First-principles data

When the (10-11) surface of Fe2Ir3 (R-3m) (4.6 Å film) is calculated with DFT-r2SCAN, the work function Φ is 4.9 eV.